DFT results

Within HSE06, Li3Ce2NpS6 (C2/m) is found to have a calculated band gap of 2.00 eV.

In the lab, CaCl2 (Pnnm) shows a band gap of 10.5 eV (single crystal, XPS and quantum yield). Within HSE06, alpha-PbO2-type CaCl2 is found to have a calculated band gap of 7.17 eV.

As4Ca2Ir3Rh (P-4m2) was studied in HSE06, where its calculated band gap equals 0.00 eV.

Within r2SCAN, Ag3Cl12Li4Rb (Im-3) is found to have a calculated band gap of 0.00 eV.

Within HSE06, Rb2Y2USe6 (C2/m) is found to have a calculated band gap of 2.52 eV.

GeIn4MgSe8 (R3m) was studied in r2SCAN+rVV10, where its calculated band gap equals 0.00 eV.

Within r2SCAN, Fe3Sc2W (P6_3/mmc) is found to have a calculated band gap of 0.00 eV.

Within HSE06, melilite-type Be2GeO7Y2 is found to have a calculated band gap of 6.44 eV.